Simulation summary

When Hf0.47La0.3Y0.15Ba0.08O1.695 glass is calculated with r2SCAN+rVV10 (remark: a learned potential made the glass), the mass density ρ_m is 7.385 g/cm^3, the E is 107 GPa, the mean cationic coordination number ⟨CN⟩ is 6.47, the average bond distance is 2.319 Å and the ΔE_f is -3.73 eV per atom.
We ran r2SCAN+rVV10 on Si0.25As0.28Se0.28S0.19 glass (remark: a learned potential made the glass) and found that its mass density ρ_m is 3.265 g/cm^3, its E is 17.7 GPa, its CN_avg is 2.78, its average bond distance is 2.314 Å and its ΔE_f is -0.280 eV per atom.
We ran r2SCAN+rVV10 on B0.7Mg0.3O1.35 glass (remark: a learned potential made the glass) and found that its mass density ρ_m is 2.367 g/cm^3, its E is 72.0 GPa, its mean cationic coordination number ⟨CN⟩ is 3.74, its average bond distance is 1.649 Å and its ΔE_f is -2.65 eV per atom.
We ran r2SCAN+rVV10 on Hf0.48Y0.26Al0.2Zr0.06O1.77 glass (remark: a learned potential made the glass) and found that its mass density ρ_m is 7.108 g/cm^3, its E is 139 GPa, its mean cationic coordination number ⟨CN⟩ is 6.08, its average bond distance is 2.122 Å and its ΔE_f is -3.67 eV per atom.
When Hf0.84Si0.11Ta0.05O2.025 glass is calculated with r2SCAN+rVV10 (remark: a learned potential made the glass), the mass density ρ_m is 8.600 g/cm^3, the E is 140 GPa, the mean cationic coordination number ⟨CN⟩ is 6.11, the average bond distance is 2.066 Å and the ΔE_f is -3.60 eV per atom.
When AlSiSrOxNy glass (Al:Si:Sr = 52:40:8, O:N = 89:11) is calculated with a learned potential, the ρ_mass is 2.832 g/cm^3, the number of atoms per unit volume is 76.87 atoms/nm³ and the mean cationic coordination number is 4.40.
We ran r2SCAN+rVV10 on Hf0.52Y0.48O1.76 glass (remark: a learned potential made the glass) and found that its mass density ρ_m is 7.499 g/cm^3, its E is 133 GPa, its mean cationic coordination number ⟨CN⟩ is 6.45, its average bond distance is 2.207 Å and its ΔE_f is -3.81 eV per atom.
When glassy W0.75Ti0.15Hf0.1 is calculated with r2SCAN (remark: a learned potential made the glass), the mass density ρ_m is 15.90 g/cm^3, the CN_avg is 12.8, the average bond distance is 2.919 Å and the ΔE_f is 0.287 eV per atom.